DFT results

We ran PET-OMat corrected by r2SCAN on orthorhombic CsUTaO6 [Imma, orthorhombic] (temperature: 1200) and found that its average coefficient of linear thermal expansion between 300 K and 1200 K from MD simulations using a DFT-corrected machine-learning potential is 5.8 ppm/°C, its highest minus lowest linear CTE along the crystallographic axes (300 to 1200 K, molecular dynamics with a DFT-corrected force field) is 3.6 ppm/°C and its absolute value of the average linear CTE (300–1200 K) is 5.8 ppm/°C.